GaS (R-3m), Hf substituting for Ga, 1 in 14 by LDA (remark: doubtful: it includes the strain energy of another functional's geometry) → substitution energy 0.53 eV
YCoGa (P31m), Hg substituting for Ga, 1 in 9 by r2SCAN+SOC (remark: doubtful: it includes the strain energy of another functional's geometry) → substitution energy 0.61 eV
ordered In1.5Al1.5NAs2 (No. 156), Ge incorporated on the As sublattice (site 3 of 4), 1/12 substitution by r2SCAN → substitution energy 2.09 eV
Zr3S2Se4 (P3m1), Br substituting for Se (site 4 of 4), 1 in 16 by PET-OMat-S (machine-learned potential) (remark: doubtful: it includes the strain energy of another functional's geometry) → substitution energy -0.34 eV
ordered Zr0.5Ti0.5Te2 (No. 10), Sn incorporated on the Ti sublattice, 1/4 substitution by rVV10 → substitution energy 1.89 eV
AgCu2Ga2 (P4/mbm), Zn substituting for Cu, 1 in 12 by r2SCAN → substitution energy 0.52 eV
TiMoC (R3m), S substituting for C (site 2 of 2), 1 in 8 by MS-PBEl (remark: doubtful: it includes the strain energy of another functional's geometry) → substitution energy 0.89 eV
HgZn3Te4 (Pmn21), Bi substituting for Te (site 1 of 3), 1 in 16 by LDA (remark: doubtful: it includes the strain energy of another functional's geometry) → substitution energy 1.61 eV
L12 MnNi3, Li incorporated on the Ni sublattice, 1/24 substitution by r2SCAN → substitution energy 0.75 eV
HfPt3Pd4 (C2/m), Mn substituting for Hf, 1 in 4 by PBEsol (remark: doubtful: it relaxed to a cell whose proportions differ from the given one's by over 8%) → substitution energy 3.21 eV
alpha-TiAu, Mo incorporated on the Au sublattice, 1/16 substitution by rev-vdW-DF2 (remark: doubtful: it includes the strain energy of another functional's geometry) → substitution energy 1.92 eV
Sc3AsTe (No. 11), La incorporated on the Sc sublattice (12-fold site), 1/18 substitution by OFR2 (remark: doubtful: it includes the strain energy of another functional's geometry) → substitution energy -0.29 eV
Zr4CN3 (No. 123), S incorporated on the C sublattice, 1/4 substitution by PBEsol → substitution energy 0.19 eV
InGa4Al3P8 (P-42m), Ge substituting for P (next to 1 Al, 2 Ga and 1 In), 1 in 16 by LDA (remark: doubtful: it includes the strain energy of another functional's geometry) → substitution energy 1.63 eV
Ba5Ta4O15 (No. 164), Hf incorporated on the Ta sublattice (3-fold site), 1/4 substitution by LDA (remark: doubtful: it includes the strain energy of another functional's geometry) → substitution energy 1.56 eV
MgBi2Te4, Sn substituting for Bi in a sheet, 1 in 8 by HSE06 (remark: doubtful: it includes the strain energy of another functional's geometry) → substitution energy 0.43 eV